DFT results

Task: estimate the r2SCAN+rVV10 result for diphosphorus trisulfide [P2_1/c, no. 14].
Answer: magnetic moment 0.00 Bohr magnetons per atom

Task: estimate the HSEsol result for Cu4Mo5O17 [P-1, no. 2].
Answer: magnetic moment 0.00 Bohr magnetons per atom

Q: What does DFT-r2SCAN give for KMo2O8Pr [I-4, no. 82] (remark: 4f moments left out)?
A: The magnetic moment is 0.00 Bohr magnetons per atom.

Task: estimate the DFT-r2SCAN result for Sc17B36Sb [R-3m].
Answer: magnetic moment 0.00 Bohr magnetons per atom

Q: What does DFT-r2SCAN give for Ba2In5Mg3 [P-4m2, no. 115]?
A: The magnetic moment is 0.00 Bohr magnetons per atom.

Task: estimate the DFT-r2SCAN result for Mg4Si4Sr3 [Immm, no. 71].
Answer: magnetic moment 0.00 Bohr magnetons per atom

Q: What does DFT-HSE06 give for LiGeBO4 [I-4]?
A: The magnetic moment is 0.00 Bohr magnetons per atom.

Q: What does DFT-HSE06 give for Cd2TeSe [P-4m2]?
A: The magnetic moment is 0.00 Bohr magnetons per atom.